Calculated properties

compound  space group  system  theory  remark  result
PtSe2  -  sheet, +1.5% biaxial strain in its plane  GGA-PBEsol  -  strain energy 4.684 meV per atom; mean in-plane stress (σ_xx + σ_yy)/2 (negative in compression) 1.364 N/m
TiZr2Al  R-3m  -0.8% uniaxial strain along [11-20]  SevenNet-0 (machine-learned potential)  -  strain energy -0.017 meV per atom; uniaxial stress (tension positive) 0.035 GPa
ordered Si0.5Ge0.25Sn0.25  R3m, rhombohedral  +1% uniaxial deformation along [0001]  GFN1-xTB (tight binding)  -  strain energy 0.879 meV per atom; uniaxial stress (tension positive) 1.130 GPa
ordered Mo0.5W0.5S2  -  free-standing 2D crystal, isotropic in-plane strain of +6%  Stillinger-Weber (force field)  -  strain energy 77.37 meV per atom; mean in-plane stress (σ_xx + σ_yy)/2 (negative in compression) 6.307 N/m
Pt4SiGe3  Pm  -0.5% biaxial strain in the (010) plane  MACE-MPA-0 (machine-learned potential)  -  strain energy 0.410 meV per atom; average of the two in-plane principal stresses (tension taken as positive) -0.811 GPa
Ni9SbSn2  I4/mmm, tetragonal  -1.5% uniaxial deformation along [100]  GGA-PBE  -  strain energy 1.119 meV per atom; uniaxial stress (tension positive) -1.766 GPa
NiPtSi2  Pmc21, orthorhombic  uniaxially strained by +2% along [010], zero transverse strain  WC  doubtful: it includes the strain energy of another functional's geometry  strain energy 10.87 meV per atom
ilmenite-type zinc metasilicate  -  +0.75% uniaxial deformation along [1-100]  MACE-MPA-0 (machine-learned potential)  -  strain energy 0.434 meV per atom; uniaxial stress (tension positive) 1.971 GPa
strontium cerate  P3m1, trigonal  under biaxial strain of -3% in the (0001) plane, other dimensions fixed  r²SCAN  -  strain energy 30.09 meV per atom; average of the two in-plane principal stresses (tension taken as positive) -11.27 GPa
AgNi  R-3m, rhombohedral  +1% uniaxial deformation along [0001]  EAM (force field)  -  strain energy 0.648 meV per atom; uniaxial stress (tension positive) 1.444 GPa
elpasolite CLLC  Fm-3m, cubic  shear strain of +0.75% between the [001] and [110] directions  GGA-PBEsol  -  strain energy 0.053 meV per atom; σ_shear 0.078 GPa
Fe3Co2Ni  Cmmm  +3% uniaxial strain along [100], other dimensions held  EAM (force field)  doubtful: it relaxed to a cell whose proportions differ from the given one's by over 8%  strain energy 8.874 meV per atom; uniaxial stress (tension positive) 8.056 GPa
Ni2GeSi  Pmn21  +2% biaxial strain in the (001) plane  GGA-PBEsol  doubtful  strain energy 7.555 meV per atom
GeMoSi3W  Amm2, orthorhombic  +2% uniaxial deformation along [100]  GGA-PBE  -  strain energy 6.614 meV per atom; uniaxial stress (tension positive) 7.527 GPa
MoNb3W2  P3m1, trigonal  -1.6% uniaxial deformation along [11-20]  PET-OMat-S (machine-learned potential)  -  strain energy 2.066 meV per atom; uniaxial stress (tension positive) -2.466 GPa
CsPbCl2Br  P4/mmm  +2.4% biaxial strain in the (100) plane, other dimensions held  PET-OMAD-S+D3(BJ) (machine-learned potential)  -  strain energy 7.909 meV per atom; average of the two in-plane principal stresses (tension taken as positive) 1.367 GPa
FeNi2Pd  R3m, rhombohedral  uniaxially strained by -3% along [0001], zero transverse strain  EAM (force field)  -  strain energy 9.631 meV per atom; uniaxial stress (tension positive) -8.737 GPa
AlGaNP  Pm, monoclinic  shear strain of +2.25% between the [001] and [100] directions  PET-OMat-S (machine-learned potential)  -  strain energy 1.287 meV per atom; σ_shear 1.133 GPa
ordered WS1.5Se0.5  -  free-standing 2D crystal, uniaxial strain of +2% parallel to the shortest primitive vector  PET-OMAD-S (machine-learned potential)  -  strain energy 4.712 meV per atom; uniaxial membrane stress (negative in compression) 2.514 N/m
Ag3Cu2GaNi2  Pmmm, orthorhombic  (001) plane strained biaxially by -1%  PET-OMat-S (machine-learned potential)  -  strain energy 0.773 meV per atom; average of the two in-plane principal stresses (tension taken as positive) -0.923 GPa
LaMg2Ni9  R-3m, rhombohedral  (0001) plane strained biaxially by -0.5%  PET-OMat-S (machine-learned potential)  -  strain energy 0.506 meV per atom; average of the two in-plane principal stresses (tension taken as positive) -1.199 GPa
wurtzite aluminum nitride  P63mc, hexagonal  shear strain of +1.5% between the [0001] and [1-100] directions  MACE-MPA-0 (machine-learned potential)  -  strain energy 0.757 meV per atom; σ_shear 1.522 GPa
ordered InP0.25As0.75  Pmm2, orthorhombic  (001) plane strained biaxially by +2.4%  GFN1-xTB (tight binding)  -  strain energy 4.707 meV per atom; average of the two in-plane principal stresses (tension taken as positive) 1.152 GPa
Ga3InSe2Te2  P3m1, trigonal  (0001) plane strained biaxially by -0.8%  PBE+D4  -  strain energy 1.025 meV per atom; average of the two in-plane principal stresses (tension taken as positive) -0.727 GPa
GaIn2PSb2  I-4m2, tetragonal  +2% uniaxial deformation along [001]  r²SCAN  -  strain energy 2.022 meV per atom; uniaxial stress (tension positive) 1.106 GPa
ordered CdSe0.5Te0.5  P3m1, trigonal  (0001) plane strained biaxially by +2.25%  GGA-PBE  -  strain energy 6.718 meV per atom; average of the two in-plane principal stresses (tension taken as positive) 1.500 GPa
Sc2InN3  C2/m  +1.5% shear strain between [001] and [010]  GGA-PBEsol  -  strain energy 1.231 meV per atom; σ_shear 2.252 GPa
t-zirconia  -  shear strain of +1.12% between the [110] and [001] directions  PET-OMat-S (machine-learned potential)  -  strain energy 0.090 meV per atom; σ_shear 0.211 GPa
Ga5AlN6  R3  -1.6% biaxial strain in the (0001) plane  PET-OMat-S (machine-learned potential)  -  strain energy 7.957 meV per atom; average of the two in-plane principal stresses (tension taken as positive) -7.027 GPa
alpha-cobalt  -  (0001) plane strained biaxially by +1.6%  GGA-PBE  doubtful  strain energy 7.924 meV per atom
As3GaIn3Sb  R3m, rhombohedral  under biaxial strain of +1% in the (0001) plane, other dimensions fixed  GGA-PBE  -  strain energy 2.046 meV per atom; average of the two in-plane principal stresses (tension taken as positive) 1.114 GPa
GaN3Sc2  P-3m1, trigonal  under biaxial strain of -2.25% in the (0001) plane, other dimensions fixed  GGA-PBE  -  strain energy 19.29 meV per atom; average of the two in-plane principal stresses (tension taken as positive) -12.88 GPa